Simulation summary

HSE06 on r2SCAN geometries predicts that an O atom (bonded to 1 In, 2 Ga and 1 Zn; 3.71 Å from the defect) at interstitial H (charge -1; as H on metal; nearest metals Ga at 1.7 Å, In at 2.0 Å, In at 2.7 Å, Ga at 3.1 Å and Ga at 3.1 Å) in amorphous InGaZnO4 (cooled at 270 K/ps) (remark: such values missed their lab check; a learned potential made the glass; usually not the lowest form at this charge) has a C_Q(¹⁷O) of -2.61 MHz.